When a two-dimensional structure of MgSn₂O₃ (uniaxial strain εxx = +2%, x ∥ shortest lattice vector) is calculated with DFT-r2SCAN, the energy relative to the unstrained cell is 3.735 meV/atom and the uniaxial stress, positive in tension is 1.759 N/m.
We ran PBE+D3(BJ) on cubic perovskite CsHgF3 (space group Pm-3m) (+1% biaxial strain in the (001) plane) and found that its energy relative to the unstrained cell is 1.484 meV/atom and its mean in-plane stress, positive in tension is 1.174 GPa.
When GaB₅As₆ (space group Pmm2) (uniaxially strained by -3% along [001]) is calculated with DFT-PBEsol, the energy relative to the unstrained cell is 8.538 meV/atom and the uniaxial stress, positive in tension is -5.714 GPa.
We ran DFT-PBEsol on 4H-Ge (space group P6₃/mmc) (ε_biax = -2% in the (0001) plane) (remark: doubtful) and found that its energy relative to the unstrained cell is 9.670 meV/atom.
We ran rigid-ion Morse (force field) on BaSrTi₂O₆ (space group Cm) (+4.5% (001) biaxial strain, out-of-plane dimension fixed) (remark: doubtful) and found that its energy relative to the unstrained cell is 49.85 meV/atom and its mean in-plane stress, positive in tension is 12.60 GPa.
When B2 CoAl (space group Pm-3m) (+1% biaxial strain in the (001) plane) is calculated with EAM (force field), the energy relative to the unstrained cell is 0.427 meV/atom and the mean in-plane stress, positive in tension is 0.542 GPa.
When Zr₃GeO₈ (space group I-42m) (ε_biax = +1.6% in the (001) plane) is calculated with DFT (LDA), the energy relative to the unstrained cell is 8.700 meV/atom and the mean in-plane stress, positive in tension is 8.094 GPa.
We ran PET-MAD-S 1.6 (machine-learned potential) on ZnLa₂P₂Te (space group P-6m2) (ε_biax = -0.75% in the (0001) plane) and found that its energy relative to the unstrained cell is 0.898 meV/atom and its mean in-plane stress, positive in tension is -0.565 GPa.
We ran PET-OMat-S (machine-learned potential) on CsKHfF₆ (space group P3m1) (ε_biax = -2.4% in the (0001) plane) and found that its energy relative to the unstrained cell is 2.861 meV/atom and its mean in-plane stress, positive in tension is -1.024 GPa.
When ReRu₄Ir₃ (space group P3m1) (ε_biax = -2% in the (11-20) plane) is calculated with MACE-MPA-0 (machine-learned potential), the energy relative to the unstrained cell is 25.87 meV/atom and the mean in-plane stress, positive in tension is -15.03 GPa.
When tetragonal perovskite BaTiO₃ (ε_biax = +0.5% in the (001) plane) is calculated with PET-OMAD-S (machine-learned potential), the energy relative to the unstrained cell is 0.546 meV/atom and the mean in-plane stress, positive in tension is 1.368 GPa.
When Cd₇ZnSe₈ (space group P3m1) (+1.2% [11-20]/[0001] shear strain) is calculated with Stillinger-Weber (force field), the energy relative to the unstrained cell is 0.328 meV/atom and the shear stress is 0.324 GPa.